formula, space group, system, theory, electron affinity [eV]
TiCu3O4, Cm, "(010) surface, 5.9 Å film", DFT (PBEsol), 5.57